HSE gives InGa5As3Sb3 (Pmm2) a calculated widest band gap in the vicinity of the Fermi level of 0.557 eV and a calculated HOMO-LUMO energy gap ΔE_HL of 0.557 eV. r²SCAN+rVV10 gives Ta substituting for Ti in SrTiO3 (Imma) (1 in 6) a calculated widest band gap in the vicinity of the Fermi level of 2.637 eV and a calculated HOMO-LUMO energy gap ΔE_HL of 0.000 eV. As measured, undoped SrTiO3 (perovskite) has a band gap of 3.2 eV (approximate value). HSE gives a sheet of Mo3S5Te a calculated widest band gap in the vicinity of the Fermi level of 2.162 eV and a calculated HOMO-LUMO energy gap ΔE_HL of 2.162 eV. DD-r²SCANH gives a neutral N vacancy (site 1 of 6) in ordered Ga0.125Al0.875N (Amm2) (supercell size: 48 atoms) (remark: doubtful) a calculated widest band gap in the vicinity of the Fermi level of 2.318 eV. RS-DDH predicts that BaSn3O4 (P-62c) has a calculated widest band gap in the vicinity of the Fermi level of 2.894 eV and a calculated HOMO-LUMO energy gap ΔE_HL of 2.894 eV. r²SCAN+rVV10 gives an In dopant on a Sb site (3-fold site) in Sb2AsS2 (C2/m) (1/12 substitution) a calculated widest band gap in the vicinity of the Fermi level of 0.727 eV and a calculated HOMO-LUMO energy gap ΔE_HL of 0.727 eV. r²SCAN+SOC gives a Be dopant on a Hg site in mercuric oxide (P3221) (dopant: Be, 16.7%) a calculated widest band gap in the vicinity of the Fermi level of 1.697 eV and a calculated HOMO-LUMO energy gap ΔE_HL of 1.697 eV. Measurements on undoped HgO (Pnma) find a band gap of 2.15 eV (300 K). HSE gives the neutral O interstitial in SnSi11 (P31m) (supercell size: 36 atoms) a calculated widest band gap in the vicinity of the Fermi level of 0.886 eV and a calculated HOMO-LUMO energy gap ΔE_HL of 0.886 eV. rev-vdW-DF2 predicts that a neutral O vacancy in CsPdO6I (P312) (27-atom cell) has a calculated widest band gap in the vicinity of the Fermi level of 0.675 eV and a calculated HOMO-LUMO energy gap ΔE_HL of 0.675 eV. HSE06+D3(BJ) gives Zr3PTe14 (Cm) (dopant pair: middle) a calculated widest band gap in the vicinity of the Fermi level of 0.204 eV and a calculated HOMO-LUMO energy gap ΔE_HL of 0.000 eV. r²SCAN gives Mn2InTaO6 (R3) a calculated widest band gap in the vicinity of the Fermi level of 2.173 eV and a calculated HOMO-LUMO energy gap ΔE_HL of 2.173 eV. HISS gives hexagonal barium titanate a calculated widest band gap in the vicinity of the Fermi level of 4.119 eV and a calculated HOMO-LUMO energy gap ΔE_HL of 4.119 eV. In experiments on BaTiO3 (tetragonal, P4mm), the band gap is 3.3 eV. HSE gives calcium pyrotantalate (Fd-3m) a calculated widest band gap in the vicinity of the Fermi level of 3.844 eV and a calculated HOMO-LUMO energy gap ΔE_HL of 3.844 eV. SCAN predicts that HfSnO4 (I-4m2) has a calculated widest band gap in the vicinity of the Fermi level of 3.728 eV and a calculated HOMO-LUMO energy gap ΔE_HL of 3.728 eV. HSE gives a Lu dopant on a Ca site in CaCrF5 (C2/c) (1/4 substitution) a calculated widest band gap in the vicinity of the Fermi level of 2.951 eV, a calculated HOMO-LUMO energy gap ΔE_HL of 0.259 eV, a total magnetization of the cell of 13 μB and a maximum local spin moment of 3.246 μB. r²SCAN+rVV10 gives potassium dichloroiodate (R-3m) a calculated widest band gap in the vicinity of the Fermi level of 2.423 eV and a calculated HOMO-LUMO energy gap ΔE_HL of 2.423 eV. GGA-PBEsol gives a Co dopant on an In site in indium disilicate (C2/m) (1/6 substitution) (remark: doubtful) a calculated widest band gap in the vicinity of the Fermi level of 1.306 eV. DSH predicts that a neutral O vacancy (next to 1 Cd and 5 Zn) in CdZn5O6 (C2/m) (supercell size: 24 atoms) has a calculated widest band gap in the vicinity of the Fermi level of 2.030 eV and a calculated HOMO-LUMO energy gap ΔE_HL of 2.030 eV. HSE gives a neutral Pd vacancy in Cs2PdHgBr6 (I4/mmm) (supercell size: 40 atoms) (remark: doubtful: a hybrid seldom loses a moment, so this one has probably kept a false state from its start) a calculated widest band gap in the vicinity of the Fermi level of 0.989 eV, a total magnetization of the cell of 0.000 μB and a maximum local spin moment of 0.000 μB. HSE predicts that a S dopant on an O site in Cs4RuO4 (I4/m) (1/16 substitution) (remark: not the ground state) has a calculated widest band gap in the vicinity of the Fermi level of 1.940 eV, a calculated HOMO-LUMO energy gap ΔE_HL of 1.940 eV, a total magnetization of the cell of 8 μB and a maximum local spin moment of 1.190 μB. HSE predicts that an Au dopant on a Zn site (site 2 of 2) in CdHg3Zn2S6 (P3m1) (1/6 substitution) has a calculated widest band gap in the vicinity of the Fermi level of 1.045 eV and a calculated HOMO-LUMO energy gap ΔE_HL of 0.000 eV. HSE predicts that Te substituting for Bi (site 1 of 2) in NaScBi2O6 (R3) (25% Te) (remark: doubtful) has a calculated widest band gap in the vicinity of the Fermi level of 1.663 eV, a calculated HOMO-LUMO energy gap ΔE_HL of 0.860 eV, a total magnetization of the cell of 1 μB and a maximum local spin moment of 0.188 μB. HSE predicts that a Sb dopant on a S site in FeSeS (P21/c) (1/8 substitution) has a calculated widest band gap in the vicinity of the Fermi level of 0.711 eV, a calculated HOMO-LUMO energy gap ΔE_HL of 0.711 eV, a total magnetization of the cell of 1 μB and a maximum local spin moment of 0.506 μB. B1WC gives Ca3InN3 (Cmcm) a calculated widest band gap in the vicinity of the Fermi level of 1.022 eV and a calculated HOMO-LUMO energy gap ΔE_HL of 1.022 eV.